Si–O bond-breaking reaction of the SiO2 model cluster Si(OSiH3)(OH)2-OH with HO2⁻ (O–O bond retained) in water, 3 additional explicit water molecules, 1 M etchant, associative mechanism | DLPNO-CCSD(T)/CBS//B3LYP-D4 plus ωB97M-V/SMD solvation (remark: this method missed its lab check) | ΔG of the reactant complex vs. separated reactants (25 °C): -14.7 kJ/mol | ΔG_TS1 relative to the sum of the isolated reactants (Si–O bond making, T = 25 °C): 21.3 kJ/mol | Gibbs free energy of the intermediate (adduct) relative to the separated reactants at 25 °C: 5.4 kJ/mol | G_rel of transition state 2 (H transfer and Si–O bond rupture, 25 °C, zero at the isolated reactants): 61.7 kJ/mol | product-complex free energy at 25 °C, referenced to the free reactants: 3.6 kJ/mol
the aqueous cleavage of the Si-N bond of Si(NHSiH3)(NH2)2-NHSiH3 (a cluster model of silicon nitride) by two HF, 3 further explicit waters, etchant at 1 mol/L, its parts already together, associative path | PBE0-D3(BJ)/SMD//B3LYP-D4 (remark: this method missed its lab check) | ΔG of the reactant complex vs. separated reactants (25 °C): -17.3 kJ/mol | Gibbs free energy of the first transition state (Si-F bond formation and H transfer) relative to the separated reactants at 25 °C: 8.5 kJ/mol | ΔG for forming the first intermediate, an adduct, from the separate reactants at 25 °C: -47.3 kJ/mol | ΔG(separated reactants → TS2) at 25 °C with 2 H transfers in TS2: -45.7 kJ/mol | Gibbs free energy of the second intermediate (adduct) relative to the separated reactants at 25 °C: -72.0 kJ/mol | Gibbs energy ΔG of transition state 3 (silicon–fluorine bond formation) at 25 °C with respect to the reactants at infinite separation: -33.4 kJ/mol
Si–N bond cleavage by HF at SiF2-NH in the SiF2NH(SiH2NH)3 ring (silicon nitride cluster model) in aqueous solution, 3 additional explicit water molecules, 1 M etchant, associative mechanism | r2SCAN-D4/SMD//B3LYP-D4 (remark: this method missed its lab check) | ΔG of the reactant complex vs. separated reactants (25 °C): 22.4 kJ/mol | Gibbs free energy of the first transition state (Si-F bond formation and H transfer) relative to the separated reactants at 25 °C: 30.6 kJ/mol | ΔG for forming the first intermediate, an adduct, from the separate reactants at 25 °C: -5.1 kJ/mol | Gibbs energy ΔG of transition state 2 (transfer of hydrogen) relative to the infinitely separated reactants at 25 °C: 0.4 kJ/mol | Gibbs free energy of the second intermediate (adduct) relative to the separated reactants at 25 °C: -13.7 kJ/mol | Gibbs energy ΔG of transition state 3 (silicon–oxygen bond formation) at 25 °C with respect to the reactants at infinite separation: 14.3 kJ/mol
aqueous HF2⁻ cleavage of the Sn-O bond in Sn(OH)3-OZn(OH)(H2O)2, a cluster model of an oxide of In, Ga, Zn or Sn (e.g. IGZO, ITO), 3 additional explicit water molecules, 1 M etchant, pathway in which the metal first binds the incoming group | r2SCAN-D4/SMD//B3LYP-D4 (remark: this method missed its lab check; includes the metal's uptake of water; the metal may hold too few waters; forms with a further bridge, which can be much lower, were left out) | ΔG of the reactant complex vs. separated reactants (25 °C): -113.8 kJ/mol